Calculated properties

r2SCAN+rVV10 run on (21̄1̄2)-oriented BiIn₈ surface (#162) finished: γ_surf = 0.51 J/m2